monoclinic Hf₀.₅Zr₀.₅O₂ (P21/c), lattice-matched to the polar phase's (011) plane under 0% biaxial strain, own minimum-energy orientation, cation disorder from a single Hf₁₆Zr₁₆O₆₄ SQS / DFT-r2SCAN (remark: not checked against measurements) / computed band gap: 4.58 eV
a bilayer of H-WSTe (S-W-Te from the bottom) on MoSe2 in AbA BaB stacking, sites lettered from the bottom, anions in capitals, strained to a common lattice / HSE06 on r²SCAN+rVV10 geometries (remark: not checked against measurements) / computed band gap: 1.16 eV